At the r2SCAN molecular dynamics level, one impact of a neutral 5 eV Cl atom on reconstructed a-SiO2 surface with F (impacting along the normal, with in-plane distances of 0.56 Å from F (1.4 Å below the surface top) and 0.92 Å from Si (2.3 Å below the surface top), at 0 K) (remark: one trajectory, not a mean; a learned potential made the glass) shows a maximum depth d_max of Cl below the topmost host atom (negative above it) of 1.00 Å, a closest approach d_min of the incident particle to any F atom of 1.82 Å, a closest approach d_min of the incident particle to any O atom of 2.57 Å and a closest approach d_min of the incident particle to any Si atom of 1.95 Å. According to r2SCAN+rVV10, a Cl atom (bonded to Hf, and to Hf of the surface) of intact adsorbed HfCl4 on hydroxylated m-HfO2(-111) surface with terminal OH, bridging OH and H2O coverages of 2.3, 2.3 and 2.3 nm⁻² (0.76 nm⁻² coverage) (remark: a bond of the surface opens) has a chlorine–hafnium bond length of 2.52 Å, a r(Cl_ads–Hf_surf) of 2.69 Å and a height h above the top non-H atom of the adsorbate-free slab of 0.7 Å.